Simulation summary

hybrid DFT (HSE06) predicts that a F-on-O substitution adjacent to a H interstitial in θ-aluminum oxide [#12] (charge-state-specific ground-state geometry) (remark: it may have changed its form; a charge isn't stable at this strain; not checked against measurements) has a CTL (0/-2) referenced to the valence band edge, +2% in-plane biaxial strain on (001) of 6.398 eV.

hybrid DFT (HSE06) gives antisite Si on the C sublattice in 4H-silicon carbide (charge-state-specific ground-state geometry) (remark: it may have changed its form; not checked against measurements) a CTL (+1/0) referenced to the valence band edge, +2% in-plane biaxial strain on (001) of 0.267 eV.

hybrid DFT (HSE06) predicts that a Li-on-Zn substitution adjacent to an O monovacancy in zinc oxide (charge-state-specific ground-state geometry) (remark: a charge isn't stable at this strain; not checked against measurements) has a CTL (+1/-1) referenced to the valence band edge, +2% in-plane biaxial strain on (001) of 2.521 eV.

hybrid DFT (HSE06) gives a F-on-O substitution adjacent to a F-on-O substitution in alpha-quartz silica [#154] (charge-state-specific ground-state geometry) (remark: the pair may not be bound; its two charges lie on unlike sites or axes; it may have changed its form; not checked against measurements) a CTL (+2/0) referenced to the valence band edge, +2% in-plane biaxial strain on (001) of 3.229 eV.

hybrid DFT (HSE06) gives a B-on-Si substitution adjacent to a P-on-Si substitution in β-silicon nitride [#176] (charge-state-specific ground-state geometry) (remark: the supercell may bias an open shell's anisotropy; its two charges lie on unlike sites or axes; it may have changed its form; not checked against measurements) a CTL (+1/0) referenced to the valence band edge, +2% in-plane biaxial strain on (001) of 0.578 eV.